Computed values

With DFT (r2SCAN), we obtain for SnTe in P213 a shear modulus of 10 GPa and a Young's modulus of 25 GPa. In experiments on SnTe (Fm-3m), the shear modulus is 19.7 GPa (ultrasonic pulse echo) and the Young's modulus is 51.2 GPa (ultrasonic pulse echo).
With DFT (r2SCAN), we obtain for CaHgSi in F$\bar{4}$3m a shear modulus of 20 GPa and a Young's modulus of 55 GPa.
Calculations on WMoC2 in P-6m2 with DFT (r2SCAN) yield a shear modulus of 275 GPa and a Young's modulus of 665 GPa.
With DFT (r2SCAN), we obtain for NaCaN4 in I41/amd a shear modulus of 24 GPa and a Young's modulus of 63 GPa.
Calculations on Po2Te in P-3m1 with DFT (r2SCAN) yield a shear modulus of 12 GPa and a Young's modulus of 30 GPa.
With r²SCAN+rVV10, we obtain for praseodymium oxyselenide in P$\bar{3}$m1 a shear modulus of 57 GPa and a Young's modulus of 144 GPa.
With DFT (r2SCAN), we obtain for LiAl$_4$ in Cmmm a shear modulus of 37 GPa and a Young's modulus of 95 GPa.
With DFT (r2SCAN), we obtain for indium monosulfide in Pbca a shear modulus of 18 GPa and a Young's modulus of 42 GPa.